At the ωB97X-D3(BJ) level, PtF6 + CH3SH → Pt(CH3S)F5 + HF (gas-phase protonolysis) (remark: a species has a lower, rearranged form; a species is a high-lying triplet, not what would really form) shows a newly formed Pt–S bond distance in product 1 of 2.30 Å, a Mayer bond order of the new Pt-S bond in the first product of 0.76 and a first product's Hirshfeld charge on platinum of 0.83 e.